{"compound": "amorphous In-Ga-Zn oxide (In:Ga:Zn = 2:1:1)", "system": "Zn atom (bonded to 4 O; 2.45 Å from the defect) at interstitial H (charge -1; as H on metal; nearest metals In at 1.7 Å, In at 2.1 Å, Zn at 2.5 Å, In at 3.2 Å and In at 3.4 Å)", "method": "HSE06 on r²SCAN geometries", "remark": "such values missed their lab check; a learned potential made the glass; usually not the lowest form at this charge; includes a lasting rearrangement of the glass", "QCC C_Q for Zn-67 [MHz]": -16.3}
{"compound": "amorphous InGaZnO₄ (a-InGaZnO₄)", "system": "Zn atom (bonded to 4 O at 1.93 to 2.07 Å), defect-free, quenched sample 8", "method": "HSE06 on r²SCAN geometries", "remark": "such values missed their lab check; a learned potential made the glass", "QCC C_Q for Zn-67 [MHz]": 19.1}
{"compound": "amorphous In-Ga-Zn oxide (In:Ga:Zn = 1:3:6)", "system": "Zn atom (bonded to 4 O; 3.52 Å from the defect) at interstitial H (charge +1; as a hydroxyl; nearest metals Zn at 2.5 Å, Zn at 2.7 Å, In at 2.7 Å, Zn at 2.7 Å and Ga at 2.8 Å)", "method": "LAK on r²SCAN geometries", "remark": "such values missed their lab check; a learned potential made the glass; includes a lasting rearrangement of the glass", "QCC C_Q for Zn-67 [MHz]": -29.5}
{"compound": "amorphous indium zinc oxide with an atomic In:Zn ratio of 1:2", "system": "Zn atom (bonded to 4 O; 2.52 Å from the defect) at interstitial H (charge -1; as a hydroxyl; nearest metals Zn at 2.4 Å, Zn at 2.5 Å, In at 2.6 Å, In at 2.6 Å and In at 2.8 Å)", "method": "HSE06 on r²SCAN geometries", "remark": "such values missed their lab check; a learned potential made the glass; it may ionize in a larger cell; metals trap two of the electrons, and in HSE06 such forms are almost never as stable as charge +1; includes a lasting rearrangement of the glass; the sign means little, as η is near 1", "QCC C_Q for Zn-67 [MHz]": 13.2}
{"compound": "amorphous oxide with a metal composition of In:Ga:Zn = 1:3:2", "system": "Zn atom (bonded to 5 O at 1.91 to 2.22 Å), defect-free, quenched sample 3", "method": "HSE06 on r²SCAN geometries", "remark": "such values missed their lab check; a learned potential made the glass", "QCC C_Q for Zn-67 [MHz]": -17.2}
{"compound": "amorphous indium zinc oxide with an atomic In:Zn ratio of 1:3", "system": "Zn atom (bonded to 3 O; to 4 O without the defect; 2.29 Å from the defect) at an O vacancy (charge 0; the missing O was bonded to 4 Zn; nearest metals Zn at 1.5 Å, Zn at 1.9 Å, Zn at 2.2 Å, Zn at 2.3 Å and Zn at 3.3 Å)", "method": "LAK on r²SCAN geometries", "remark": "such values missed their lab check; a learned potential made the glass; includes a lasting rearrangement of the glass", "QCC C_Q for Zn-67 [MHz]": 46.6}
{"compound": "amorphous oxide with a metal composition of In:Ga:Zn = 2:3:1", "system": "Zn atom (bonded to 4 O; 1.46 Å from the defect) at an O vacancy holding one H (charge -1; as H on metal; the missing O was bonded to 1 In, 2 Ga and 1 Zn; nearest metals Zn at 1.5 Å, Ga at 1.8 Å, Ga at 2.1 Å, Zn at 2.6 Å and In at 3.6 Å)", "method": "r2SCAN", "remark": "such values missed their lab check; a learned potential made the glass; metals trap two of the electrons, and in HSE06 such forms are almost never as stable as charge +1", "QCC C_Q for Zn-67 [MHz]": 6.3, "asymmetry η_Q of the quadrupole coupling tensor": 0.27}
{"compound": "amorphous In-Ga-Zn oxide (In:Ga:Zn = 1:1:2)", "system": "Zn atom (bonded to 4 O at 1.91 to 2.09 Å), defect-free, quenched sample 4", "method": "LAK on r²SCAN geometries", "remark": "such values missed their lab check; a learned potential made the glass", "QCC C_Q for Zn-67 [MHz]": 26.7}